{"formula": "InGaP2(110) covered by Ni", "xc": "r2SCAN with HSE06 band edges", "remark": "this method failed a lab check: a barrier's change between two contacts on one III–V crystal; this method failed a lab check: a barrier's change between two nitrides or other such compounds on Si or Ge", "Schottky barrier height for electrons [eV]": 0.97, "Schottky barrier height for holes [eV]": 0.76}
{"formula": "monoclinic La2SiO5(010) with a cubic NdTe(100) overlayer", "xc": "r2SCAN+rVV10 with HSE06 band edges", "remark": "this method failed a lab check: a barrier's change between two metals on one substrate; 4f levels left out", "Schottky barrier height for electrons [eV]": 1.44, "Schottky barrier height for holes [eV]": 4.80}
{"formula": "Si(100) covered by TiSi, with interfacial F", "xc": "r2SCAN with HSE06 band edges", "remark": "this method failed its lab check", "Schottky barrier height for electrons [eV]": 0.50, "Schottky barrier height for holes [eV]": 0.62}
{"formula": "cubic SrTiO3(100) with an orthorhombic NiSi(001) overlayer", "xc": "r2SCAN+rVV10 with HSE06 band edges", "remark": "this method failed a lab check: a barrier's change between two metals on one substrate", "Schottky barrier height for electrons [eV]": 0.22, "Schottky barrier height for holes [eV]": 3.12}
{"formula": "P63/mmc Tm(0001) on P63/mmc K3Bi(0001)", "xc": "r2SCAN+rVV10 with HSE06 band edges", "remark": "this method failed a lab check: a barrier's change between two metals on one substrate; 4f levels left out", "Schottky barrier height for electrons [eV]": -0.62, "Schottky barrier height for holes [eV]": 0.79}
{"formula": "Si(100) covered by MnSi, with interfacial Ge", "xc": "r2SCAN with HSE06 band edges", "remark": "this method failed its lab check", "Schottky barrier height for electrons [eV]": 0.53, "Schottky barrier height for holes [eV]": 0.59}
{"formula": "AlN(0001) covered by NbB2", "xc": "r2SCAN with HSE06 band edges", "remark": "this method failed its lab check", "Schottky barrier height for electrons [eV]": 2.85, "Schottky barrier height for holes [eV]": 2.76}
{"formula": "Pm-3m ScAl3(111) on P63/mmc MoS2(0001)", "xc": "r2SCAN+rVV10 with HSE06 band edges", "remark": "this method failed a lab check: a barrier's change between two metals on one substrate", "Schottky barrier height for electrons [eV]": 0.55, "Schottky barrier height for holes [eV]": 0.89}
{"formula": "Sc on ZnTe(001)", "xc": "r2SCAN with HSE06 band edges", "remark": "this method failed a lab check: a barrier's change between two contacts on one III–V crystal; this method failed a lab check: a barrier's change between two nitrides or other such compounds on Si or Ge", "Schottky barrier height for electrons [eV]": 0.75, "Schottky barrier height for holes [eV]": 1.21}
{"formula": "cubic AlSb(110) with a cubic V3Sb(110) overlayer", "xc": "r2SCAN+rVV10 with HSE06 band edges", "remark": "this method failed a lab check: a barrier's change between two metals on one substrate", "Schottky barrier height for electrons [eV]": 0.82, "Schottky barrier height for holes [eV]": 0.73}
{"formula": "R-3m MoB2(10-14) on R3m BaTiO3(11-20)", "xc": "r2SCAN+rVV10 with HSE06 band edges", "remark": "this method failed a lab check: a barrier's change between two metals on one substrate", "Schottky barrier height for electrons [eV]": 0.22, "Schottky barrier height for holes [eV]": 3.44}
{"formula": "c-BN(110) covered by PdSn3", "xc": "r2SCAN with HSE06 band edges", "remark": "this method failed its lab check", "Schottky barrier height for electrons [eV]": 2.42, "Schottky barrier height for holes [eV]": 3.36}
{"formula": "Cd2SeTe(001) covered by Sb", "xc": "r2SCAN with HSE06 band edges", "remark": "this method failed a lab check: a barrier's change between two contacts on one III–V crystal; this method failed a lab check: a barrier's change between two nitrides or other such compounds on Si or Ge", "Schottky barrier height for electrons [eV]": 0.41, "Schottky barrier height for holes [eV]": 0.69}
{"formula": "ZnTe(110) covered by ScPd3", "xc": "r2SCAN with HSE06 band edges", "remark": "this method failed its lab check", "Schottky barrier height for electrons [eV]": 0.95, "Schottky barrier height for holes [eV]": 1.01}
{"formula": "Pd(111)/corundum-type In2O3(0001) stack", "xc": "r2SCAN+rVV10 with HSE06 band edges", "Schottky barrier height for electrons [eV]": 0.68}
{"formula": "O-terminated diamond(111) covered by Ta3B4", "xc": "r2SCAN with HSE06 band edges", "remark": "this method failed its lab check", "Schottky barrier height for electrons [eV]": 3.58, "Schottky barrier height for holes [eV]": 1.72}